Simulation summary

- PdZnF6(11-20) surface [R-3], 10.0 Å thick layer: WC E_vac − E_CBM 7.69 eV
- ordered Sn0.4Ge0.6Se0.4Te0.6(11-20) surface [R3m], 6.3 Å thick layer: HISS E_vac − E_CBM 4.17 eV
- MgCuP(10-10) surface [P6_3mc], 10.2 Å thick layer: HSE06 E_vac − E_CBM 4.01 eV
- SrScIn(1 0 0) surface [P4/nmm], 12.3 Å thick layer: HSE06 E_vac − E_CBM 3.14 eV
- LaBrI2, sheet: PBEsol E_vac − E_CBM 3.73 eV
- BaAu2SiSe4 [I222], (001) surface, 8.2 Å film: PBEsol E_vac − E_CBM 3.73 eV
- Sr2SnI6 [C2/m], sheet, 1 layer: rVV10 E_vac − E_CBM 3.76 eV
- Rb2CdF2Cl2(1 0 0) surface [I4/mmm], 11.4 Å thick layer: HSE06 E_vac − E_CBM 1.94 eV
- SrHN(1 1 0) surface [I4mm], 10.6 Å thick layer: rMGGAC E_vac − E_CBM 0.85 eV
- Rb2AgBiCl6(1 0 0) surface [I4/m], 11.0 Å thick layer: PBEsol E_vac − E_CBM 3.96 eV
- Cu2AlBSe4 [I-4], (100) surface, 10.8 Å film: HSE06 E_vac − E_CBM 5.02 eV
- La2CoSi(11-20) surface [R3m], 8.1 Å thick layer: HSE06 E_vac − E_CBM 2.88 eV
- Rb2ZrBr6(1 1 1) surface [Fm-3m], 18.4 Å thick layer: HISS E_vac − E_CBM 3.07 eV
- As2Se3 [C2/m], sheet, 1L nanosheet: r2SCAN+rVV10 E_vac − E_CBM 4.37 eV
- ZnSe(0 1 0) surface [Pmmn], 12.3 Å thick layer: r2SCAN E_vac − E_CBM 3.69 eV [observed: ZnSe (cubic, F-43m): electron affinity 4.09 eV]
- ordered In0.5Al0.5As0.25Sb0.75(11-20) surface [P3m1], 8.8 Å thick layer: LDA E_vac − E_CBM 3.92 eV